Formula & Symmetry & System & Theory & Calculated band gap [eV] \\
\hline
Cu5Si & P-62m & -2% uniaxial strain along [11-20] & DFT (PBEsol) & 0.00 \\